First-principles data

At the DFT (r2SCAN) level, Mg4Ga2Bi (I-4m2) shows a volume of 23.0 Å³/atom.